Computed values

| crystal | space group | case | method | remark | result |
|---|---|---|---|---|---|
| α-Al2O3 | R-3c | defect pair of a N atom occupying an O lattice site and a Ge atom occupying an Al lattice site, charge +1, spin 1/2, about C1 symmetry, nucleus: O with 4 Al at 1.86 to 2.05 Å, 2.7 Å from the atom with the most spin, mean of 2 alike | r2SCAN on HSE06 geometries | in a test radical the isotropic part was over 25% off the all-electron value | ¹⁷O isotropic hyperfine coupling constant -15.0 MHz; uniaxial hyperfine constant b of the oxygen-17 nucleus (A∥ = a + 2b) -8.46 MHz |
| Si(001) with an overlayer of Si4O5N2 | - | interstitial H (charge -1; 0.1 Å into the amorphous Si4O5N2 from the interface; nearest its centre are H at 0.0 Å, Si at 1.5 Å and O at 2.4 Å) in a stack | PBEsol on HSE06 geometries | atoms' shifts narrowly missed their lab check; one small model of the interface | defect-induced initial-state ΔEB(Si 2p) for one atom at a distance of 1.5 Å from the defect center -1.25 eV; initial-state O 1s core-level shift (CLS) in binding energy due to the defect for a single atom at 2.4 Å from its centre (lower in value of 2 inequivalent sites there) -0.97 eV; change in O 1s binding energy on introducing the defect (initial-state model, single atom, higher in value of 2 kinds of site 2.4 Å from the defect centre) -0.63 eV; defect-induced initial-state ΔEB(N 1s) for one atom at a distance of 2.5 Å from the defect center -0.57 eV; defect-induced initial-state ΔEB(Si 2p) for one atom at a distance of 2.9 Å from the defect center -0.73 eV; defect-induced initial-state ΔEB(Si 2p) for one atom at a distance of 3.0 Å from the defect center -0.26 eV |
| bare Cu(100) substrate | - | ordered monolayer of the thiol C6H5F9S (R-SH → RS* + ½ H2, R = 1H,1H,2H,2H-perfluorohexyl), areal density 2.25 nm⁻², 1-molecule supercell | rev-vdW-DF2 | this kind of calculation missed its lab check; without the metal adatoms that real thiolates bind | monolayer height, measured from the uncoated surface's highest atom to the molecules' highest atom with H omitted 6.9 Å |
| Ru(0001) with one hcp-bound O atom per four top-layer Ru atoms (2×2 periodicity) | - | surface O atom (bonded to 2 Ru, and to Si of the adsorbate; 0.5 Å above the adsorbate-free surface's top heavy atom) beside intact adsorbed SiF2, θ = 0.99 nm⁻² | RPBE ΔSCF on r2SCAN+rVV10 geometries | its lab check passed, but had no case like this; a bond of the surface opens | O 1s binding energy (referenced to the Fermi level, calibrated to one measured line) 530.07 eV |
| 4H-SiC | - | defect pair of a B atom occupying a Si lattice site and an Al atom occupying a Si lattice site, 4H polytype, charge -1, spin 1/2, on the hexagonal site of Si and the quasi-cubic site of Si, about Cs symmetry, nucleus: Si with 4 C at 1.85 to 1.90 Å, 1.86 Å from the atom with the most spin, mean of 2 alike | DD-PBE0 on HSE06 geometries | the isotropic part lacks core polarization | Si-29 contact hyperfine constant 25.4 MHz; A_dip(²⁹Si) (A∥ = A_iso + 2A_dip) 0.52 MHz |
| gas-phase dissociative ionization e⁻ + BMe2(OPh) → BMe(OPh)⁺ + CH3 + 2 e⁻ | - | - | ωB97M-V//ωB97X-D3(BJ) | not checked against measurements | thermodynamic energy threshold E_thr at 0 K 10.09 eV |
| one bromine atom on suspended defect-free monolayer 1H-WS2 | - | at the top of the permeation barrier | RPBE-D3(0) on r2SCAN+rVV10 geometries | bonds of the sheet break open; new bonds form within the sheet | total magnetic moment 1 μB |
| tetragonal SiO2 | P41212 | cleavage along the (101) plane, α-cristobalite structure, cut between atomic planes 0.43 Å apart, with O outermost on both sides | DFT (r2SCAN) | on a k-mesh that may miss the band edges | calculated bandgap at a rigid opening displacement of 0.15 Å 6.28 eV; calculated bandgap at a rigid opening displacement of 0.3 Å 6.02 eV; calculated bandgap at a rigid opening displacement of 0.45 Å 5.51 eV; calculated bandgap at a rigid opening displacement of 0.6 Å 4.74 eV; calculated bandgap at a rigid opening displacement of 0.8 Å 3.59 eV; calculated bandgap at a rigid opening displacement of 1.05 Å 2.33 eV |